{"formula": "amorphous oxide with a metal composition of In:Ga:Zn = 1:2:1", "case": "Ga atom (neighbours O at 1.83, 1.84 and 1.84 Å; H at 1.60 Å; nearest metal Zn at 2.93 Å; 1.6 Å from the defect) at an O vacancy holding two H (charge 0; as two H on metals; the missing O was bonded to 2 Ga and 1 Zn; nearest metals Zn at 1.7 Å, Ga at 1.9 Å, Ga at 2.1 Å, Ga at 3.1 Å and Zn at 3.3 Å)", "xc": "HSE06 on r2SCAN geometries", "remark": "such values missed their lab check; a learned potential made the glass", "nuclear quadrupole coupling constant C_Q of ⁷¹Ga [MHz]": 22.6, "η_Q": 0.06}
{"formula": "amorphous SiO2 with a surface Si-CH3 density of 4.1 nm⁻²", "case": "Hf atom (bonded to 4 O, and to O of the surface) of intact adsorbed Hf(OEt)4, adsorbed at an areal density of 0.34/nm²", "xc": "PBEsol ΔSCF on r2SCAN+rVV10 geometries", "remark": "its lab check passed, but had no case like this; one small patch, and a learned potential made the glass; its calibration, in a metal, may not carry over; less sure for a transition metal in a compound", "Hf 4f7/2 core-level binding energy (CLBE, from the surface's pre-adsorption vacuum level, aligned to one measured peak) [eV]": 20.28}
{"formula": "Al", "sg": "Fm-3m", "case": "brittle cleavage on a (111) plane containing an interstitial boron layer, B areal density 3.63 nm⁻², i.e. 1 per 4 in-plane primitive cells, uncharged cell, interlayer spacing 2.30 Å at the cut", "xc": "r2SCAN meta-GGA", "remark": "not checked against measurements", "change in relaxed work of separation per B atom (bulk-to-surface segregation energy, negative if embrittling) [eV]": -0.11, "relative change in relaxed work of separation with respect to the pure crystal [%]": -3.3, "ideal work of separation to form two relaxed surfaces [J/m2]": 1.827}
{"formula": "transition state for the gas-phase ligand-exchange reaction Ru(CH3)2Cl2 + Al(CH3)3 → Ru(CH3)3Cl + Al(CH3)2Cl", "case": "2-step triplet route, step 2", "xc": "ωB97X-D3(BJ)", "spin density summed over the first reactant's atoms": 1.91}